Calculated properties

Crystal  Symmetry  Case  Theory  Remark  Result
NH₂/NH-terminated amorphous Si₃N₄ (4.3 NH₂/nm², 4.3 NH/nm²)  -  reaction [C2H3O2]* + Ru(PhEt)(Et-chd) → [C2H3O2]Ru(PhEt)* + Et-chd (Ru(PhEt)(Et-chd) = (1-ethyl-1,4-cyclohexadiene)(ethylbenzene)ruthenium) at a full inhibitor layer of acetic acid (bound by AcOH + NH2* → C2H3O2* + NH3; 4.3 per nm²), lateral cell area: 1.16 nm²  HSE06-D3(BJ)//r2SCAN+rVV10  not checked against measurements; from a constrained structure, not a true saddle; its edge-sharing tetrahedra may be unusually reactive; one patch of a glass that a learned potential made; the products lie above the transition state; the slab has a lower form  transition-state energy referenced to the reactants at infinite separation 1.66 eV
low-density a-InGaZnO₄ model with ρ = 5.24 g·cm⁻³  -  O atom (bonded to 2 Ga and 1 Zn; 2.71 Å from the defect) at an O vacancy holding two H (charge 0; as two H on metals; the missing O was bonded to 2 Ga and 1 Zn; nearest metals Ga at 1.7 Å, Ga at 1.9 Å, Zn at 3.4 Å, In at 3.9 Å and Ga at 4.1 Å)  DFT-r2SCAN  such values missed their lab check; a learned potential made the glass  C_Q(¹⁷O) 4.87 MHz; quadrupolar asymmetry parameter ηQ 0.75
clean Cu(100) surface  -  reacted MoO2Cl2 (split into ClMoO2 (on Cu) and Cl (on Cu)), adsorbed at an areal density of 0.99/nm²  r2SCAN on r2SCAN+rVV10 geometries  other products may be lower  WF after adsorption 4.97 eV
3L MoS₂ (AbA/BcB/AbA)  -  stacking sequence read from the bottom up, capital letters denote anions  r2SCAN+rVV10  -  distance between neighboring atomic planes at the interface of layers 1 and 2 from the bottom 3.102 Å; distance between neighboring atomic planes at the interface of layers 2 and 3 from the bottom 3.102 Å
trigonal ditantalum nitride (Ta₂N)  P3̄1m, no. 162  interstitial Si (Siᵢ)  RPBE on r2SCAN geometries  not checked against measurements; it pushes an atom of N off its site  solution energy of Si relative to bulk Si 4.20 eV
anatase-phase TiO₂ in which 2 Ga and 2 Sb replace Ti atoms in a cell of 8 formula units  -  most stable of the configurations tested, unstressed P2 structure, axes as in ideal anatase with a ≤ b, single-domain constant-strain values at 0 K  r2SCAN+rVV10 with PBEsol's Born charges and ε∞  this method missed its lab check  effective k value along b over ±1 MV/cm 20.4; induced dielectric polarization P_ind (E ∥ b, 1 MV/cm) 1.72 μC cm⁻²; energy storage density at 1 MV/cm along b 0.86 J/cm³
amorphous 10:1:1 indium-gallium-zinc oxide  -  O atom (bonded to 4 In; 3.67 Å from the defect) at an O vacancy holding two H (charge 0; as two H on metals; the missing O was bonded to 4 In; nearest metals In at 2.1 Å, In at 2.2 Å, In at 2.3 Å, In at 2.3 Å and In at 3.4 Å)  HSE06 on r2SCAN geometries  such values missed their lab check; a learned potential made the glass  C_Q(¹⁷O) 2.68 MHz
clean MgO(100)  -  surface O atom (bonded to 4 Mg, and to Ti of the adsorbate; 0.4 Å above the adsorbate-free surface's top heavy atom) beside intact adsorbed Ti(NMe2)4, adsorbed at an areal density of 0.71/nm²  r2SCAN on r2SCAN+rVV10 geometries  -  ground-state partial charge on O from Bader analysis -1.59 e; Bader charge on core-ionised O, counting the hole's positive charge -0.94 e
hydroxylated monoclinic HfO2(-111), with 2.3 terminal OH and 2.3 bridging OH per nm²  -  Br atom (in Br2HHfO; bonded to Hf, and to Hf of the surface; one of 2 alike) of the adsorbed product of the step O-HfBr3* + H2O → O-HfBr2(OH)* + HBr (earlier: HfBr4 binds at O-H and loses Br as HBr), coverage 0.76 per nm²  HSE06 ΔSCF on r2SCAN+rVV10 geometries  not checked against measurements; the product may have lower forms  Br 3d5/2 binding energy minus that of Br bonded to Hf in gaseous HfBr₄ -2.25 eV
zinc-blende silicon carbide  -  As at the C position (As_C), q = +1, defect density 1×10²⁰ cm⁻³, without phonon-carrier scattering  HSE06 (partly with r2SCAN force constants) + T-matrix and Boltzmann transport  the same calculation in r2SCAN missed its lab check on dopants that give free carriers  ⟨τph-def⁻¹⟩ at 2 THz (mass difference only) 0.38 ns⁻¹; ⟨τph-def⁻¹⟩ at 3 THz (mass difference only) 2.5 ns⁻¹; ⟨τph-def⁻¹⟩ at 4 THz (mass difference only) 12 ns⁻¹; ⟨τph-def⁻¹⟩ at 6 THz (mass difference only) 210 ns⁻¹; ⟨τph-def⁻¹⟩ at 8 THz (mass difference only) 110 ns⁻¹; ⟨τph-def⁻¹⟩ at 12 THz (mass difference only) 58 ns⁻¹
adsorbed NH₃ on clean AlN(101̄0)  -  intact molecule, surface coverage 1.08 nm^-2  r2SCAN+rVV10  not checked against measurements  E_slab+ads − E_slab − E_ads,free -1.94 eV
solid Al(C11H22N3Si2)(Me)2 (C11H22N3Si2 has SMILES C[Si](C)(C)[N-]c1cccc(N[Si](C)(C)C)n1)  -  4 formula units per primitive cell of the P21/c molecular crystal  PBE0-D4//rev-vdW-DF2  the same calculation in rev-vdW-DF2 missed its lab check on differences between like compounds  static sublimation energy without vibrational contributions 109.6 kJ/mol; enthalpy of sublimation at 298 K, estimated as the static sublimation energy minus 2RT 104.7 kJ/mol; dispersion component (D4) of the static energy of sublimation 120.9 kJ/mol
amorphous 3:1:1 indium-gallium-zinc oxide  -  O atom (bonded to 2 In and 1 Ga; 2.94 Å from the defect) at interstitial H (charge -1; as a hydroxyl; nearest metals In at 2.4 Å, In at 2.5 Å, In at 2.9 Å, Ga at 2.9 Å and Ga at 3.3 Å)  DFT-r2SCAN  not checked against measurements; a learned potential made the glass; metals trap two of the electrons, and in HSE06 such forms are almost never as stable as charge +1; without the cell's charged background, about 0.2 eV higher per unit of positive charge; with the core hole its sign may differ  O 1s XPS binding energy shift (initial-state approximation) referenced to the mean of all O sites in the defect-free film -0.44 eV; initial-state chemical shift of the O 1s XPS binding energy from the same atom's defect-free value -0.29 eV
gaseous Ru(cyclo[C(CH(CH3)2)CHCHC(CH2)CHCH])(chd)  -  chd: 1,3-cyclohexadiene  ωB97M-V//ωB97X-D3(BJ)  -  ground-state spin degeneracy 2S+1 2
gaseous ZrH2F2  -  name: difluorodihydridozirconium  binary-encounter-Bethe (BEB) theory on Hartree-Fock orbitals with an ωB97M-V threshold  not checked against measurements; Hartree-Fock's electronic state may differ from DFT's  total electron impact ionisation cross-section at 100 eV 6.42 Å²; total electron impact ionisation cross-section at 200 eV 5.53 Å²; total electron impact ionisation cross-section at 500 eV 3.50 Å²; total electron impact ionisation cross-section at 1000 eV 2.19 Å²
oxygen-vacancy–hydrogen complex near the amorphous SiO₂/amorphous InGaZnO₄ interface (model no. 2)  -  2.1 Å into the a-InGaZnO₄ from interface 2  TASK  one site in one model; the glass itself may hold the carrier; the passivant doesn't stay bonded at the defect; its depth differs with its charge; the same calculation in HSE06 missed its lab check  +3/+1 trap level above the valence band edge of amorphous InGaZnO₄ 2.16 eV
wurtzite zinc oxide  -  N at the O position (N_O), q = -1, defect density 1×10²⁰ cm⁻³, without phonon-carrier scattering  r2SCAN + T-matrix and Boltzmann transport  this method missed its lab check on dopants that give free carriers; the defect's scattering is probably a little low; the longest shear waves are probably too slow  average inverse phonon lifetime due to defects at 0.5 THz 0.0043 ns⁻¹; average inverse phonon lifetime due to defects at 1 THz 0.071 ns⁻¹
the aqueous reaction CH3C(O)OOH + GeH2(OH)(GeH3) → CH3COOH + GeH(OH)2(GeH3)  -  undissociated molecules at 1 mol/L in pure water, no explicit solvent  r2SCAN-D4/SMD//B3LYP-D4  checked against only a few measurements  reaction free energy at 25 °C -369.6 kJ/mol
the gas-phase dissociation La(iPrCp)⁻ → La + iPrCp⁻  -  -  ωB97M-V//ωB97X-D3(BJ)  not checked against measurements; an atom's spin-orbit lowering may be too small  ΔE_diss(0 K) 2.87 eV
C substituting for one Si atom at a depth of 2.5 Å in Ni/Si-terminated NiSi(111)  -  c > a > b cell setting  r2SCAN+rVV10 on rescaled rev-vdW-DF2 geometries  the same calculation in rev-vdW-DF2 missed its lab check on pure metals; metastable, as a structure with a displaced host atom lies lower  energy cost of replacing one silicon atom by carbon, relative to gaseous CH₄ less 2 H₂ and to solid silicon 4.34 eV; energy change on moving the impurity to this site from an equivalent site 4.9 Å below the surface -0.16 eV
In₂O₃ in the amorphous state  -  O atom (bonded to 3 In; 3.48 Å from the defect) at interstitial H (charge -1; as a hydroxyl; nearest metals In at 2.7 Å, In at 2.7 Å, In at 2.8 Å, In at 3.0 Å and In at 3.1 Å)  DFT-r2SCAN  such values missed their lab check; a learned potential made the glass; it may ionize in a larger cell; metals trap two of the electrons, and in HSE06 such forms are almost never as stable as charge +1  C_Q(¹⁷O) 4.60 MHz; quadrupolar asymmetry parameter ηQ 0.35
Ge–O bond cleavage in Ge(OH)₃-OGe(OH)₃ (GeO₂ cluster model) by HO₂⁻ in aqueous solution with the anion's O–O bond left intact  -  with 3 extra explicit water molecules and 1 M etchant, via an associative route  ωB97M-V/SMD//B3LYP-D4  this method missed its lab check  gas-phase electronic contribution to ΔG‡ at 25 °C 33.6 kJ/mol; contribution of implicit solvation to the free energy of activation at 25 °C 10.4 kJ/mol; ZPE correction to the activation free energy at 25 °C -0.9 kJ/mol; thermal enthalpy correction to ΔG‡ (excluding ZPE) at 25 °C -3.5 kJ/mol; ΔG‡ − ΔH‡ at 25 °C (entropic term, −TΔS‡) 6.5 kJ/mol
charge-compensated Ca-doped tetragonal HfO₂ (P42/nmc) with Ca on 3.12% of cation sites and vacancies on 1.56% of O sites  -  εxx = εyy = +2% referred to the polar phase's (111) plane, this phase's own lowest-energy orientation, one SQS realization, Hf₃₁CaO₆₃  r2SCAN+rVV10  the tetragonal cell is distorted, and is tetragonal only on average  average effective coordination number of Ca 6.0; average bond length of Ca 2.320 Å; average effective coordination number of Hf 6.5; average bond length of Hf 2.128 Å; average effective coordination number of O 3.3; average bond length of O 2.133 Å
vacancy of B beside a vacancy of N in free-standing monolayer h-BN  -  -  r2SCAN+rVV10  not checked against measurements  binding energy of the complex for neutral defects (energy cost of separating the pair) 6.19 eV
aqueous reaction of water with the SiO₂ model cluster Si(OH)₃-OSi(OH)₃ that breaks the Si–O bond  -  associative mechanism, in pure water, 2 extra water molecules treated explicitly  B3LYP-D4/C-PCM  this method missed its lab check  increase in Gibbs energy at 25 °C across the pair of points setting the barrier in ωB97M-V 93.0 kJ/mol
amorphous 5:1:6 indium-gallium-zinc oxide  -  O atom (bonded to 2 In and 1 Ga; 3.89 Å from the defect) at an O vacancy holding two H (charge +2; as one H on metal and a hydroxyl; the missing O was bonded to 1 In and 3 Zn; nearest metals Zn at 1.8 Å, In at 2.0 Å, Zn at 2.4 Å, Zn at 2.4 Å and In at 3.6 Å)  DFT-r2SCAN  not checked against measurements; a learned potential made the glass; includes a lasting rearrangement of the glass; without the cell's charged background, about 0.2 eV higher per unit of positive charge; with the core hole its sign may differ  O 1s XPS binding energy shift (initial-state approximation) referenced to the mean of all O sites in the defect-free film 0.11 eV; initial-state chemical shift of the O 1s XPS binding energy from the same atom's defect-free value 0.16 eV
monoclinic gallium oxide  -  Co at the Ga position (Co_Ga), charge +1, spin 1/2, on the Ga site with 6 O at a mean 2.00 Å, about Cs symmetry, nucleus: Ga with 6 O at 1.92 to 2.13 Å, 3.09 Å from the atom with the most spin, mean of 2 alike  PBEsol on HSE06 geometries  -  ⁶⁹Ga quadrupole coupling constant 9.72 MHz; ∫(ρ↑ − ρ↓) dV over the atom's Voronoi cell 0.001 electrons
non-crystalline SiO₂ with 4.1 surface OH groups per square nanometer  -  reaction O-H* + RuO4 → O-RuO3(OH)* at a full inhibitor layer of CF3COOH (bound by CF3COOH + OH* → C2O2F3* + H2O; 3.4 per nm²), less one molecule per cell,, 10 Pa gas pressure, 1.45 nm² cell  transition-state theory on r2SCAN+rVV10  not checked against measurements; one patch of a glass that a learned potential made; the product can fall back, so it assumes a further step that takes 1 s; the slab has a lower form; with estimated vibrations  log10(r_net / s⁻¹) per site at 150 °C, competing reactions neglected -20.1; log10(r_net / s⁻¹) per site at 250 °C, competing reactions neglected -18.6; log10(r_net / s⁻¹) per site at 350 °C, competing reactions neglected -17.5
Σ13 (510)[001] symmetric tilt grain boundary in CsCl-type NiAl  -  -  PBEsol + Landauer transport  the same calculation in r2SCAN missed its lab check on pure metals' clean boundaries  area-specific resistance 0.459 fΩ m²; R̄ 31.3 %; conductance per area from the Landauer formula 0.6828 ×10¹⁵ S/m²
a single Ti adatom on monolayer WS2  -  unreacted with the surface  rev-vdW-DF2  the same calculation in r2SCAN+rVV10 missed its lab check  atomic binding energy to the surface, referenced to the atom in vacuum (positive if bound) 2.16 eV
layered hexagonal phase of GaN with a scandium cation fraction of 41.7%, constrained to stay flat  -  -2% biaxial strain relative to the wurtzite phase's (0001) plane, one Ga₂₈Sc₂₀N₄₈ SQS cell  DFT-PBEsol  not checked against measurements  unit-cell dimension a 3.265 Å; c lattice parameter 4.936 Å
gas-phase ligand exchange NbH3Cp2 + Al(CH3)3 → NbH2(CH3)Cp2 + AlH(CH3)2  -  -  ωB97X-D3(BJ)  -  length of the reacting Nb–H bond in the first reactant 1.74 Å; MBO(Nb–H) for the reacting bond in the first reactant 0.85; Hirshfeld charge of Nb in the first reactant 0.41 e; reacting Al-C bond distance in reactant 2 1.96 Å; Mayer bond order (MBO) of the reactive Al–C bond in the second reactant 1.05; Hirshfeld charge at the Al center of the second reactant 0.59 e